Calculated properties

Within r2SCAN, YCo2Si2 in I4/mmm is found to have a formation energy of -0.78 eV per atom.
the Mg-Hf-Ir-Tl compound MgHfIrTl in F-43m was studied in HSE06, where its formation energy equals -0.34 eV per atom.
niobium tungsten vanadium silicide (NbWV2Si4) in Pmm2 was studied in PBEsol, where its formation energy equals -0.31 eV per atom.
Within r2SCAN, ordered W0.5Mo0.5Ge2 in Cmmm is found to have a formation energy of 0.01 eV per atom.
ZnAsSe2S in P-1 was studied in MACE-MPA-0+D3(BJ) (machine-learned potential), where its formation energy equals -0.22 eV per atom.
Within r2SCAN, Mg4AuSn in I422 is found to have a formation energy of -0.21 eV per atom.
Within LDA, the Ni-Rh compound NiRh2 in Immm (remark: doubtful: it includes the strain energy of another functional's geometry) is found to have a formation energy of 0.05 eV per atom.
the Ti-Nb compound TiNb2 in P6_3/mmc was studied in PET-OMat-S (machine-learned potential), where its formation energy equals 0.15 eV per atom.
zirconium niobium gallium carbide (Zr3NbGa2C2) in P3m1 was studied in revTPSS (remark: doubtful: it includes the strain energy of another functional's geometry), where its formation energy equals -0.80 eV per atom.
Within PBEsol, the Y-Zn-Ni compound YZn3Ni2 in Cmmm is found to have a formation energy of -0.37 eV per atom.
MgCu4In in F-43m was studied in PET-OMat-S (machine-learned potential), where its formation energy equals -0.12 eV per atom.
Within HSE06, zinc gallium oxide (Zn3GaO4) in I-42m (remark: doubtful: it includes the strain energy of another functional's geometry) is found to have a formation energy of -1.46 eV per atom.
BiSb3S4Br4 in P1 was studied in r2SCAN+D3(BJ), where its formation energy equals -0.67 eV per atom.
Within rSCAN, ordered PbGe0.4Si0.6 in Imm2 (remark: doubtful: it includes the strain energy of another functional's geometry) is found to have a formation energy of 0.32 eV per atom.
Within r2SCAN+rVV10, Ge3Si2C3 in Fmm2 (remark: doubtful: it includes the strain energy of another functional's geometry) is found to have a formation energy of 0.29 eV per atom.
Within rMS-RPBEl, the Ta-Ag compound TaAg3 in P-6m2 (remark: doubtful: it includes the strain energy of another functional's geometry) is found to have a formation energy of 0.16 eV per atom.